{"compound": "Al₃Cr", "space_group": "I4/mmm", "system": "under uniaxial strain of -1% in the [001] direction", "method": "PBEsol", "remark": "not the ground state", "net moment [μB/atom]": 0.51}
{"compound": "Ni₂PtMnN", "space_group": "P4/mmm", "system": "++− spin pattern", "method": "N12", "net moment [μB/atom]": 0.25}
{"compound": "AlCuCo₂", "space_group": "P4/mmm", "method": "LDA+SOC", "net moment [μB/atom]": 0.43}
{"compound": "Zn₆Au₂CoTa₃", "space_group": "Cmmm", "method": "r²SCAN+rVV10", "remark": "not the ground state", "net moment [μB/atom]": 0.13}
{"compound": "GaMnNb", "space_group": "P6₃/mmc", "method": "LDA", "net moment [μB/atom]": 0.59}
{"compound": "MnScCsCl₆", "space_group": "P312", "method": "HSE06", "net moment [μB/atom]": 0.56}
{"compound": "IrTiHf₂O₈", "space_group": "C2/m", "system": "-4.5% (001) biaxial strain", "method": "LDA", "net moment [μB/atom]": 0.05}
{"compound": "NiHgC₄N₄S₄", "space_group": "I4̄", "method": "PBEsol", "net moment [μB/atom]": 0.14}
{"compound": "Cu₃TiZr₂", "space_group": "P4/mmm", "method": "HSE12s", "net moment [μB/atom]": 0.52}
{"compound": "V₂NbO₆", "space_group": "P4₂/mnm", "method": "PBEsol", "net moment [μB/atom]": 0.33}
{"compound": "Fe₂Au₂Sr₃O₅Se₂", "space_group": "I4/mmm", "method": "LDA", "net moment [μB/atom]": 0.52}
{"compound": "Cu₃Ti₂", "space_group": "I4/mmm", "system": "+0.5% (001) biaxial strain", "method": "PBEsol", "net moment [μB/atom]": 0.13}